compound; space group; system; functional; ⁶⁹Ga quadrupole coupling constant [MHz]; η_EFG; integrated spin magnetization in the atom's Voronoi volume [electrons]; PAW-sphere s spin population of the atom [electrons]; net p-electron spin within the atom's projector augmented-wave sphere [electrons]; d-orbital spin population in the atom's PAW sphere [electrons]
wurtzite GaN; P63mc; Cd on Ga's site, charge 0, spin 1/2, about Cs symmetry, nucleus: Ga with 4 N at 1.94 to 1.95 Å, 1.95 Å from the atom with the most spin; hybrid DFT (HSE06); 13.5; 0.05; -0.005; -0.005; -0.009; 0.009